Simulation summary

bare α-Al2O3(0001), surface Al atom (bonded to 3 O, and to I of the adsorbate; 0.4 Å above the adsorbate-free surface's top heavy atom; one of 3 alike) beside intact adsorbed HfI4, coverage 0.73 per nm²
functional: r²SCAN ΔSCF on r²SCAN+rVV10 geometries
remark: its lab check passed, but had no case like this; at best metastable, as a reacted form is lower
ΔE$_{B}$(Al 2p3/2) relative to the substrate line: 0.17 eV
initial-state contribution to the Al 2p3/2 core-level shift relative to the substrate peak: 0.23 eV
final-state relaxation term in BE(Al 2p3/2) − BE(substrate Al 2p3/2): -0.06 eV